Calculated properties

Compound; Space group; System; experiment; Functional; Remark; Result
TiIrGe; P-6m2; -; -; DFT (LDA); -; "density of states within about 0.2 eV of the Fermi energy 0.628 states/eV per atom; Fermi-surface average of vF 4.456 10⁵ m/s"
AlB₄Sb₃As₂; R3m; +1.5% [112̄0] uniaxial strain; -; DFT (r2SCAN); doubtful: the cells may differ in a second way, such as a distortion that only some of them made, so their differences needn't come from the stated change; density of states within about 0.2 eV of the Fermi energy 0.228 states/eV per atom
MoSTe; P63mc; -; -; GW (G₀W₀@PBE); -; calculated minimum direct energy gap 1.759 eV
AgTeS₂; Pmn2₁; biaxially strained by -1% in the (010) plane; -; DFT (r2SCAN); -; "cell length a 3.616 Å; cell parameter along the b axis 7.520 Å; lattice constant c 7.224 Å; D_calc 5.065 g cm⁻³; ⟨dNN⟩ 2.370 Å; minimum distance from Te to its nearest neighbors 2.317 Å"
Zn₂Al₂N₂SO; Pm; in the Zn₂Ga₂N₂SO lattice; -; DFT (PBEsol); -; "⟨dNN⟩ 1.945 Å; ⟨dNN⟩ (Al site, 3-fold coordination) 1.881 Å"
Sr₄Sb₂S; I4/mmm; -; -; PET-MAD-S 1.6 (machine-learned potential); -; bulk modulus K 37 GPa
SnSiC₃; R3m; -; -; r2SCAN+rVV10; -; "D_calc 5.088 g cm⁻³; ⟨dNN⟩ 1.819 Å; cell length a 2.967 Å; lattice constant c 46.97 Å; avg. 1NN shell distance (Sn site) 2.115 Å"
AgIrS₂; P3̄m1; -; -; r2SCAN+D3(BJ); -; calculated bandgap 0.68 eV
Zr₃PtPdNiAl₃; P6̄2c; -; -; DFT (r2SCAN); -; "density of states within about 0.4 eV of the Fermi energy 0.423 states/eV per atom; relative energy vs. P6̄ ordering -1.704 meV per atom"
ordered Cs₂Mg₀.₅Cd₀.₅Sn; C2/m; -; -; DFT (r2SCAN); -; "VRH shear modulus G 4.99 GPa; Hill Young's modulus EH 13.13 GPa; Poisson's ratio from the Hill-averaged bulk and shear moduli 0.314; polycrystalline longitudinal sound velocity 2.153 km s⁻¹; shear sound speed (polycrystalline) 1.121 km s⁻¹"
TaPt₂Ni; Pmmn; -; -; MACE-MPA-0 (machine-learned potential); without LO-TO splitting; highest Γ-point phonon frequency 193 1/cm
C40 CrSi₂; P6₂22; -; smallest direct gap = 0.67 eV (optical absorption); LC-ωPBE; -; calculated minimum direct energy gap 6.157 eV
Ti₃NbC₂N₂; R3m; -1.5% [112̄0] uniaxial strain; -; GFN1-xTB (tight binding); -; "strain-induced change in total energy 2.079 meV per atom; tension-positive uniaxial stress -5.117 GPa"
AgBGeO₄; I4̄; -; -; DD-RSH-CAM; -; "calculated minimum direct energy gap 6.232 eV; median energy of optical excitations 14.95 eV"
Co₂Cu₇; P3̄1m; in the Co₂Pt₇ lattice; -; SCAN+rVV10; -; total magnetic moment per atom 0.45 Bohr magnetons per atom
ordered Cd₀.₁₂₅Hg₀.₃₇₅Mg₀.₅S₀.₂₅Se₀.₇₅; Cm; -2% [010] uniaxial strain; -; hybrid DFT (HSE06); -; calculated bandgap 1.16 eV
CdAl₄As₂P₂S; Pm; (001)-plane biaxial strain: +1.5%, cell clamped out of plane; -; MACE-MPA-0 (machine-learned potential); -; "strain-induced change in total energy 5.871 meV per atom; direction-averaged in-plane stress σip (positive for tension) 2.678 GPa"
Ca₂HfFeO₆; Fm3̄m; in the Ba₂HfFeO₆ lattice; -; PBEsol+SOC; -; total magnetic moment per atom 0.20 Bohr magnetons per atom
ordered Hf₀.₂₅Zr₀.₂₅Ti₀.₅PdCuGa; I4̄2m; pressure: 5 GPa; -; DFT (PBEsol); -; cell volume per atom 14.2 Å³ per atom
perovskite KZnF₃; Pm3̄m; -; -; PET-MAD-S 1.6 (machine-learned potential); -; E_form -2.86 eV atom⁻¹
TiZr3SSe7; P3m1; +3.6% biaxial strain in the (0001) plane; -; rVV10; -; cell volume per atom 26.0 Å³ per atom
ZrTa2Ti3Ge2Si; Amm2; -; -; DFT (PBEsol); -; density of states within about 0.2 eV of the Fermi energy 0.361 states/eV per atom
ordered ZrTe₁.₂₅S₀.₇₅; Cm; -; -; r2SCAN+D3(BJ); -; avg. 1NN shell distance (Zr site) 2.746 Å
BaMgAg₂As₂O₈; P3̄; -; -; DFT (r2SCAN); -; "cell length a 5.471 Å; lattice constant c 7.318 Å; D_calc 5.734 g cm⁻³; ⟨dNN⟩ 1.903 Å"